Calculated properties

According to r2SCAN meta-GGA, Sn3Rh4MgBa2 (P-4m2, #115) has an interband ε2 (3 eV) of 8.2 and an interband ε2 (5 eV) of 3.9.
At the r2SCAN meta-GGA level, Au3La2Ca (P4/mmm, #123) shows an interband ε2 (0.5 eV) of 57, an interband ε2 (0.75 eV) of 41, an interband ε2 (1 eV) of 30, an interband ε2 (1.25 eV) of 19, an interband ε2 (1.5 eV) of 14 and an interband ε2 (2 eV) of 12.
At the r2SCAN meta-GGA level, Zr3Ru (Cmcm) shows an interband ε2 (0.5 eV) of 105, an interband ε2 (0.75 eV) of 63, an interband ε2 (1 eV) of 38, an interband ε2 (1.25 eV) of 29, an interband ε2 (1.5 eV) of 28 and an interband ε2 (2 eV) of 22.
According to r2SCAN meta-GGA, Ag3MgSc4 (Pmmm, #47) has an interband ε2 (0.5 eV) of 81, an interband ε2 (0.75 eV) of 30, an interband ε2 (1 eV) of 18, an interband ε2 (1.25 eV) of 14, an interband ε2 (1.5 eV) of 12 and an interband ε2 (2 eV) of 10.
According to r2SCAN meta-GGA, Al2ZnSr2 (C2/m, #12) has an interband ε2 (0.5 eV) of 53, an interband ε2 (0.75 eV) of 31, an interband ε2 (1 eV) of 27, an interband ε2 (1.25 eV) of 26, an interband ε2 (1.5 eV) of 23 and an interband ε2 (2 eV) of 15.
According to r2SCAN meta-GGA, PdAgF5 (Immm, #71) has an interband ε2 (0.5 eV) of 5.7, an interband ε2 (0.75 eV) of 4.6, an interband ε2 (1 eV) of 3.3, an interband ε2 (1.25 eV) of 2.7, an interband ε2 (1.5 eV) of 2.7 and an interband ε2 (2 eV) of 6.1.
According to r2SCAN meta-GGA, Ru4V3Ge (R-3m, #166) has an interband ε2 (3 eV) of 33 and an interband ε2 (5 eV) of 12.
At the r2SCAN meta-GGA level, ordered AgGa1.5Al0.5 (C2/m, #12) shows an interband ε2 (3 eV) of 13 and an interband ε2 (5 eV) of 2.9.
According to r2SCAN meta-GGA, Zn3La4Ge (P4/mmm, #123) has an interband ε2 (0.5 eV) of 79, an interband ε2 (0.75 eV) of 47, an interband ε2 (1 eV) of 34, an interband ε2 (1.25 eV) of 32, an interband ε2 (1.5 eV) of 26 and an interband ε2 (2 eV) of 22.
At the r2SCAN meta-GGA level, Ga2AuCu (Imm2, #44) shows an interband ε2 (3 eV) of 15 and an interband ε2 (5 eV) of 5.6.
At the r2SCAN+rVV10 level, Y6Sb2AsSe3 (C2/m) shows an interband ε2 (3 eV) of 7.9 and an interband ε2 (5 eV) of 8.2.
At the r2SCAN meta-GGA level, OsDy3 (Pnma, #62) shows an interband ε2 (3 eV) of 16 and an interband ε2 (5 eV) of 6.5.